Simulation summary

Within AM05, the La₃Ni (100) surface in Pnma (7.0 Å thick) is found to have a work function of 1.97 eV.
Within DFT (r2SCAN), a neutral Zn vacancy (V_Zn) in Sc₃Zn₂Ga in P3̄m1 (36-atom supercell) is found to have a density of states within about 0.4 eV of the Fermi level of 0.694 states/eV per atom.
Within PBEsol+SOC, the FeCo₃Ga₂ (101) surface in P4/mmm (5.4 Å thick) is found to have a density of states within about 0.2 eV of the Fermi level of 0.849 states/eV per atom, a largest spin moment on one atom of 2.727 μB and a largest orbital moment on one atom, in size of 0.115 μB.
Mg₂Sc₂Cu in I4/mmm was studied in PET-OMAD-S (machine-learned potential), where its lowest optical phonon at the zone centre (negative if imaginary) equals 121.8 cm⁻¹.
Within AM05, the (001) surface of Cs2AgCl in Cmcm (9.8 Å film) is found to have an ionization energy of 1.38 eV.
A (100) thin film of YPd₂Au₈ (~7 Å thick, indexed on the ordered crystal's axes, outermost Au replaced by Cu) was studied in DFT-PBEsol, where its mean distance to the nearest neighbour equals 2.685 Å, its height between the outermost atoms equals 5.928 Å and its distance from a replaced site to the nearest atom of the rest of the film equals 2.636 Å.
Br substituting for Te in Ag3SiTe4 in I-42m (1 in 16) was studied in PET-OMat-S (machine-learned potential), where its substitution energy equals -0.75 eV.
FeIr₄Zn in P4/mmm was studied in DFT (r2SCAN) (remark: not the ground state; doubtful), where its lowest optical phonon at the zone centre (negative if imaginary) equals 48.05 cm⁻¹.
A neutral Nb vacancy (V_Nb) (site 4 of 5) in Nb₁₄WFe in P4/mmm (32-atom supercell) was studied in hybrid DFT (HSE06), where its density of states within about 0.4 eV of the Fermi level equals 0.842 states/eV per atom, its spin polarisation near the Fermi level equals -2.82 % and its largest spin moment on one atom equals 3.089 μB.
A two-dimensional crystal of NbW₄S₁₀ in Cm (2 monolayers) was studied in r2SCAN+D3(BJ), where its mean distance to the nearest neighbour equals 2.406 Å, its height between the outermost atoms equals 9.223 Å and its mean spacing of the layers equals 6.085 Å.
the Mg₆Rh₂Pd (0001) surface in P3̄m1 (16.9 Å thick) was studied in DFT-PBEsol, where its surface energy equals 1.10 J/m2.
Within SCAN+rVV10, the (11-20) surface of SrLaAsS in R3m (6.5 Å film) (remark: doubtful: it includes the strain energy of another functional's geometry) is found to have a surface energy of 1.17 J/m2.
the Pd₅Zn (101̄0) surface in P6̄2m (16.3 Å thick) was studied in r2SCAN+D3(BJ), where its surface energy equals 2.26 J/m2.
Within DFT (r2SCAN), Ge-site In (In_Ge) (12-fold site) in V₁₀Ge₇ in P3̄1m (on 1 of 14 sublattice sites) is found to have a substitution energy of 1.61 eV.
The (010) facet of potassium manganese trichloride (KMnCl₃) in P2₁/m (7.8 Å thick) was studied in hybrid DFT (HSE06) (remark: not the ground state), where its largest spin moment on one atom equals 4.529 μB.
Within PBEsol+DMFT, ZrMo₂VS₈ in Pmm2 is found to have a largest lasting moment of a d shell in the paramagnet of 0.313 μB and a largest instantaneous moment of a d shell of 1.808 μB.
Within hybrid DFT (HSE06), As-site Te (Te_As) (site 4 of 4) in GaAl₄PAs₄ in Cm (on 1 of 16 sublattice sites) is found to have a calculated widest gap near the Fermi level of 1.936 eV and a calculated gap between filled and empty levels of 0.000 eV.
Within SCAN, the (112̄0) facet of lanthanum lutetium oxide (LaLuO₃) in P3m1 (3.7 Å thick) (remark: doubtful: it includes the strain energy of another functional's geometry) is found to have a surface energy of 1.07 J/m2.
Within optPBE-vdW, the YScTe₃ (010) surface in P2₁/m (8.4 Å thick) is found to have an ionization energy of 5.82 eV.
HfTaSb₂ in P2₁ was studied in DFT (r2SCAN), where its transverse speed of sound in a polycrystal equals 2.347 km/s and its elastic Debye temperature equals 283.1 K.
Within hybrid DFT (HSE06), DyNi4Cd in F-43m (remark: not the ground state) is found to have a density of states within about 0.4 eV of the Fermi level of 0.836 states/eV per atom, a spin polarisation near the Fermi level of -71.88 % and a largest spin moment on one atom of 4.562 μB.
A neutral Rh vacancy (V_Rh) in YRhPtSi₂ in I4̄m2 (pure-element reservoirs, 25-atom supercell) was studied in hybrid DFT (HSE06) (remark: doubtful: it includes the strain energy of another functional's geometry), where its formation energy equals 2.25 eV.
Within SevenNet-l3i5 (machine-learned potential), the La₄Ga₂Al (101̄1) surface in R3̄m (4.4 Å thick) is found to have a surface energy of 0.55 J/m2.
La substituting for Ba in Ba6IrPt2 in R-3 (1 in 24) was studied in DFT (r2SCAN), where its lattice constant a equals 7.834 Å, its lattice constant c equals 22.38 Å, its mean distance from the doped site to its 3 nearest neighbours equals 2.797 Å and its change in volume per atom equals -0.834 %.
Within HSE06+D3(BJ), a neutral W vacancy (V_W) (next to 2 S and 4 Se) in Nb₂W₂S₃Se₅ in Pm (pure-element reservoirs, 24-atom supercell) (remark: doubtful: it includes the strain energy of another functional's geometry) is found to have a formation energy of 4.38 eV.
Within DFT (r2SCAN), the ScNbSi (100) surface in P4/nmm (3.8 Å thick) is found to have a mean distance to the nearest neighbour of 2.618 Å, a distance between the film's outermost nuclei of 1.848 Å and a shortest distance between two atoms of 2.611 Å.
A two-dimensional crystal of InSiTe₃ in P3̄1m (2 monolayers) was studied in HSE06+D3, where its mean distance to the nearest neighbour equals 2.562 Å, its height between the outermost atoms equals 11.07 Å and its mean spacing of the layers equals 7.300 Å.
Ga substituting for Ni in wolframite-type NiMoO4 in P2/c (1 in 4) was studied in PBEsol+DMFT (remark: not the ground state), where its largest lasting moment of a d shell in the paramagnet equals 1.813 μB and its largest instantaneous moment of a d shell equals 1.875 μB.
Within SevenNet-0 (machine-learned potential), S-site C (C_S) (site 1 of 3) in germanium disulphide (GeS₂) in Fdd2 (on 1 of 24 sublattice sites) is found to have a substitution energy of 4.51 eV.
Within PET-OMAD-S (machine-learned potential), Hf₆ZrNbN₈ in P3m1 is found to have an elastic constant C44 of 135.3 GPa and a Poisson's ratio (Hill average) of 0.255.
Fe₃RuGa₂ in P1 was studied in PET-OMat-S (machine-learned potential), where its transverse speed of sound in a polycrystal equals 2.341 km/s and its elastic Debye temperature equals 332.7 K.
Within SevenNet-l3i5 (machine-learned potential), Te substituting for Si in CdSiP2 in I-42d (1 in 10) is found to have a substitution energy of 1.73 eV.